r²SCAN+rVV10 gives BiSi₂O₄ (C2) (remark: the magnetic order is undecided) a magnetization of 0.01 T, a magnitude of the spin polarization at the Fermi level of 6 % and a FM stabilisation energy against the most favourable competing order of 0.0 meV per magnetic atom.
r²SCAN+U gives Ni₂TiSiO₆ (Pm) (remark: the magnetic order is undecided) a magnetization of 0.11 T.
r²SCAN+U gives Gd₂Ni₂O₅ (Pnnm) a magnetization of 0.00 T and a FM stabilisation energy against the most favourable competing order of -33 meV per magnetic atom.
r2SCAN gives Cd₅Mn₂Fe₈Ga₆S₂₈ (P1) a magnetization of 0.00 T and a FM stabilisation energy against the most favourable competing order of -444 meV per magnetic atom.